Calculated properties

OFR2 predicts that YFeC2 (P4/nmm) (remark: doubtful: it includes the strain energy of another functional's geometry) has a formation energy of -0.31 eV per atom. BEEF-vdW gives Sr3Al2Sn4 (C2/m) (remark: doubtful: it includes the strain energy of another functional's geometry) a formation energy of -0.43 eV per atom. PET-OMat-S (machine-learned potential) gives CdZn5S4Te2 (R3) a formation energy of -0.65 eV per atom. rev-vdW-DF2 predicts that PdGa2F8 (C2/m) has a formation energy of -2.00 eV per atom. LDA gives Mg2Zn3Se4Te (Imm2) (remark: doubtful: it includes the strain energy of another functional's geometry) a formation energy of -0.74 eV per atom. GGA-PBEsol gives CdGa3 (Cmmm) a formation energy of 0.02 eV per atom. PET-MAD-S 1.6 (machine-learned potential) gives YLuSb (P4/nmm) a formation energy of -0.93 eV per atom. PET-OMat-S (machine-learned potential) predicts that Mg2Cd6S5Se3 (P3m1) has a formation energy of -0.81 eV per atom. GGA-PBEsol predicts that Ta8Ru3Zn (P4/mmm) has a formation energy of -0.17 eV per atom. r²SCAN predicts that HfPtCuIn (P4_222) has a formation energy of -0.51 eV per atom. r2SCAN+D3(BJ) gives Ba3Al2O6 (I4/mmm) (remark: doubtful: it includes the strain energy of another functional's geometry) a formation energy of -3.12 eV per atom. In experiments on Ba3Al2O6 (Pa-3), the formation enthalpy is -3522.5 kJ/mol, or -3.3189 eV/atom (298 K). r²SCAN gives C14H14N4Se6 (P-1) (remark: doubtful: it includes the strain energy of another functional's geometry) a formation energy of 0.05 eV per atom. GGA-PBEsol gives MgAg2SiS2Se2 (C2) a formation energy of -0.56 eV per atom. r²SCAN gives AlNi5 (Cmmm) (remark: doubtful) a formation energy of -0.27 eV per atom. HSE06+D3(BJ) gives AlGaSe2Te (R3m) (remark: doubtful: it includes the strain energy of another functional's geometry) a formation energy of -0.64 eV per atom. HSE predicts that Ta2W6NbMo (Amm2) (remark: doubtful: it includes the strain energy of another functional's geometry) has a formation energy of -0.07 eV per atom.